Simulation summary

| Formula | Case | Method | Remark | Result |
|---|---|---|---|---|
| wz-Al₀.₈₃Sc₀.₁₇N with a cation-site Ga concentration of 16.7% | zero external stress, single Al₃₂Sc₈Ga₈N₄₈ SQS cell, lowest-lying free (unconstrained) switching path found, 48-f.u. cell | r2SCAN+rVV10 | - | V‡ per cation site 22.54 Å³; c/a at the transition state 1.580; computed energy band gap (at the transition state) 3.5 eV |
| layered hexagonal phase of AlN with an yttrium cation fraction of 16.7%, constrained to stay flat | on a wurtzite-phase (0001) template at +2% epitaxial strain, single quasirandom Al₄₀Y₈N₄₈ supercell | r2SCAN+rVV10 | - | volume/cation 21.24 Å³; c/a 1.380; mean biaxial stress (tension positive) -14.4 GPa |
| HfO₂ (polar orthorhombic Pca2₁) doped with Gd on 6.25% of the cation sublattice and charge-balanced by vacancies on 1.56% of O sites | (001) film, ε_xx = ε_yy = +1%, single SQS cell (Hf₃₀Gd₂O₆₃) | r2SCAN+rVV10 | - | volume/cation 34.03 Å³; mean polar displacement of the anions from their fluorite sites 0.265 Å; mean biaxial stress (tension positive) 4.4 GPa |
| wz-AlN with a cation-site Lu concentration of 8.33% | (0001) film, ε_xx = ε_yy = +2%, single SQS cell (Al₄₄Lu₄N₄₈) | r2SCAN+rVV10 | - | volume/cation 22.15 Å³; c/a 1.533; mean wurtzite u value 0.3910; mean biaxial stress (tension positive) 7.9 GPa |
| ZrO₂, polar orthorhombic phase (Pca21) | (001) film, ε_xx = ε_yy = -1%, lowest unconstrained switching pathway found, 32 f.u. switched | r2SCAN+rVV10 | - | V‡ per cation site 33.49 Å³; computed energy band gap (at the transition state) 4.5 eV |
| tetragonal (P42/nmc) ZrO2 with Gd on 12.5% of the cation sites, Ti on 6.25% of the cation sites and compensating vacancies on 3.12% of the O sites | stress-free, one quasi-random Zr26Gd4Ti2O62 cell | r2SCAN+rVV10 | - | volume/cation 33.86 Å³ |
| polar o-Hf₀.₅Zr₀.₅O₂ co-doped on the cation sublattice with La (3.12%) and Ta (3.12%) | zero external stress, single Hf₁₅Zr₁₅LaTaO₆₄ SQS cell, concerted ferroelectric switching by O migration across the cation layers via Pbcm | r2SCAN+rVV10 | - | V‡ per cation site 33.01 Å³; computed energy band gap (at the transition state) 4.2 eV |
| antipolar o-phase of HfO₂ with space group P 2_1/b 2_1/c 2_1/a (Pbca) | -3% biaxial strain relative to the polar phase's (111) plane, lowest-energy orientation for this phase | r2SCAN+rVV10 | - | volume/cation 31.79 Å³; mean biaxial stress (tension positive) -13.7 GPa |
| P42/nmc-phase ZrO₂ whose cation sites are 3.12% Sc and whose anion sites are 1.56% Cl | zero stress, one Zr₃₁ScO₆₃Cl special quasirandom structure (SQS) | r2SCAN+rVV10 | - | volume/cation 34.17 Å³ |
| tetragonal (P42/nmc) ZrO2 with Zn on 3.12% of the cation sites and compensating vacancies on 1.56% of the O sites | clamped to the polar phase's (001) plane at 0% biaxial strain, in its own lowest orientation, one quasi-random Zr31ZnO63 cell | r2SCAN+rVV10 | - | volume/cation 33.82 Å³; mean biaxial stress (tension positive) 1.1 GPa |
| ZrO₂ (polar orthorhombic Pca2₁) doped with Nd on 6.25% of the cation sublattice and charge-balanced by vacancies on 1.56% of O sites | fully relaxed at zero stress, one Zr₃₀Nd₂O₆₃ special quasirandom structure, uniform switching path that exchanges the polar and spacer layers | r2SCAN+rVV10 | 4f levels left out | V‡ per cation site 34.51 Å³; computed energy band gap (at the transition state) 3.9 eV |
| HfO₂ (polar orthorhombic Pca2₁) doped with Lu on 12.5% of the cation sublattice and charge-balanced by vacancies on 3.12% of O sites | zero pressure, single Hf₂₈Lu₄O₆₂ SQS realization, uniform (no nucleation or domain walls) switching through the tetragonal phase | r2SCAN+rVV10 | the tetragonal structure is distorted | V‡ per cation site 33.57 Å³; computed energy band gap (at the transition state) 4.5 eV |
| Mg/Hf co-doped rocksalt AlN with 16.7% Mg and 16.7% Hf on the cation sites | zero stress, one Al₃₂Mg₈Hf₈N₄₈ special quasirandom structure (SQS) | r2SCAN+rVV10 | - | volume/cation 18.45 Å³ |
| polar orthorhombic (Pca21) Hf0.5Zr0.5O2 with Nb on 6.25% of the cation sites and N on 3.12% of the anion sites | stress-free, one quasi-random Hf15Zr15Nb2O62N2 cell | r2SCAN+rVV10 | - | volume/cation 33.42 Å³; mean polar displacement of the anions from their fluorite sites 0.282 Å |
| orthorhombic Pca2_1 ZrO₂ with Al and Y on 6.25% and 6.25% of the cation sites and compensating V_O on 3.12% of the O sites | zero stress, one Zr₂₈Al₂Y₂O₆₂ special quasirandom structure (SQS) | r2SCAN+rVV10 | a more distorted form of the stress-free polar phase is lower | volume/cation 34.03 Å³; mean polar displacement of the anions from their fluorite sites 0.234 Å |
| t-phase HfO₂ (space group P42/nmc) with 3.12 cation% Ce | zero stress, one Hf₃₁CeO₆₄ special quasirandom structure (SQS) | r2SCAN+rVV10 | - | volume/cation 33.18 Å³ |